Simulation summary

We ran r2SCAN on the (100) surface of ScAsS (P4/nmm) (10.9 Å film) and found that its surface energy is 0.68 J/m². We ran r2SCAN on the (110) face of Ni2CoB (Cmcm, no. 63) (10.3 Å film) (remark: doubtful: it includes the strain energy of another functional's geometry) and found that its surface energy is 2.56 J/m². When the (100) surface of Hf4NiGe (I422) (12.9 Å film) is calculated with r2SCAN, the surface energy is 2.27 J/m². We ran HSE06 on the (100) face of Ruddlesden-Popper SnBa2O4 (I4/mmm, no. 139) (10.4 Å film) and found that its surface energy is 0.91 J/m². We ran r2SCAN on the (11-20) surface of Zr2Nb2C3 (R-3m) (8.0 Å film) and found that its surface energy is 2.80 J/m². When the (10-11) face of Ga6Zr10N (P-31m, no. 162) (8.7 Å film) is calculated with MACE-MPA-0 (machine-learned potential), the surface energy is 1.70 J/m². We ran EAM (force field) on the (001) face of Ni8PtCo4 (C2/m, no. 12) (10.2 Å film) and found that its surface energy is 2.27 J/m². When the (110) face of RuMo8 (I4/mmm, no. 139) (6.6 Å film) is calculated with HISS (remark: doubtful: it includes the strain energy of another functional's geometry), the surface energy is 3.69 J/m². We ran PBEsol on the (100) surface of YSc2N3 (Pmmn) (8.1 Å film) and found that its surface energy is 2.73 J/m². When the (010) face of Zr4HfCN4 (Imm2, no. 44) (4.6 Å film) is calculated with PET-OMAD-S (machine-learned potential), the surface energy is 1.52 J/m². When the (11-20) surface of YSc2Pd4Zn (R-3m) (11.4 Å film) is calculated with HSE06 (remark: doubtful: it includes the strain energy of another functional's geometry), the surface energy is 1.18 J/m². We ran r2SCAN+rVV10 on the (10-10) face of Ni5Mo (P-62m, no. 189) (11.3 Å film) and found that its surface energy is 3.02 J/m². We ran HSE06 on the (11-20) surface of ZnInPS (R3m) (16.0 Å film) and found that its surface energy is 0.51 J/m². When the (100) face of Ru2LaSi2N (I4/mmm, no. 139) (4.1 Å film) is calculated with r2SCAN, the surface energy is 1.95 J/m². We ran r2SCAN+D3(BJ)-ATM on the (11-20) face of Al3InBAs5 (R3m, no. 160) (5.9 Å film) and found that its surface energy is 0.71 J/m². When the (100) face of TaYO4 (Pmn21, no. 31) (8.9 Å film) is calculated with r2SCAN, the surface energy is 1.13 J/m². We ran PET-OMat-S (machine-learned potential) on the (110) face of CaSr2BN3 (P4/mmm, no. 123) (5.2 Å film) and found that its surface energy is 0.46 J/m². We ran LAK on the (11-20) face of Be2MgP2 (P-3m1, no. 164) (10.9 Å film) (remark: doubtful: it includes the strain energy of another functional's geometry) and found that its surface energy is 0.84 J/m². We ran PBEsol on the (11-20) surface of BaLaNO (R3m) (9.4 Å film) and found that its surface energy is 0.95 J/m². When the (111) face of Ir3Mn (Pm-3m, no. 221) (6.5 Å film) is calculated with PBEsol, the surface energy is 2.69 J/m². We ran HSEsol on the (100) surface of ScPd2Cu (I4/mmm) (6.0 Å film) (remark: doubtful: it includes the strain energy of another functional's geometry) and found that its surface energy is 1.78 J/m². We ran HSE06 on the (11-20) face of Ca2RaSb2 (P-3m1, no. 164) (10.3 Å film) and found that its surface energy is 0.59 J/m². We ran LDA on the (110) face of AlGaNAs (P2221, no. 17) (7.1 Å film) (remark: doubtful: it includes the strain energy of another functional's geometry) and found that its surface energy is 0.48 J/m². We ran AM05 on the (110) surface of RuCoGaGe (F-43m) (6.2 Å film) (remark: doubtful: it includes the strain energy of another functional's geometry) and found that its surface energy is 1.53 J/m².